First-principles data

DFT (r2SCAN) predicts that Hf2Si3 (#59) has a net moment of 0.00 μB/atom.
r2SCAN+rVV10 gives RuTaO5 (P4/nmm) (remark: the magnetic order is undecided) a net moment of 0.00 μB/atom.
r2SCAN+rVV10 predicts that ZnCuMnP2 (#62) has a net moment of 0.00 μB/atom.
r2SCAN+rVV10 predicts that In2PtNa (#225) has a net moment of 0.00 μB/atom.
r2SCAN+rVV10 predicts that MgPNS2 (#88) has a net moment of 0.00 μB/atom.
r2SCAN+rVV10 predicts that Mn2NdLaAs2Te2 (#156) (remark: 4f moments left out) has a net moment of 0.00 μB/atom.
r2SCAN+U gives MgNiO4B (#62) a net moment of 0.00 μB/atom.
DFT (r2SCAN) gives BaMn2Cu3GeAs2 (P4mm) a net moment of 0.00 μB/atom.
DFT (r2SCAN) gives BaO (#180) a net moment of 0.00 μB/atom.
DFT (r2SCAN) predicts that SnYSr2N3 (#62) has a net moment of 0.00 μB/atom.
DFT (r2SCAN) gives Sn6Ag3As (#164) a net moment of 0.00 μB/atom.
DFT (r2SCAN) gives Ba2La2NiAs4 (P21/c) (remark: the magnetic order is undecided) a net moment of 0.03 μB/atom.
DFT (r2SCAN) gives Au4Ag2Ra (#15) a net moment of 0.00 μB/atom.
r2SCAN+rVV10 predicts that Ni2MoSe5 (P312) (remark: the magnetic order is undecided) has a net moment of 0.06 μB/atom.
DFT (r2SCAN) predicts that AlIrMn2 (#216) (remark: the magnetic order is undecided) has a net moment of 0.00 μB/atom.
DFT-PBEsol gives Be6Fe5Mn2 (#166) a net moment of 0.00 μB/atom.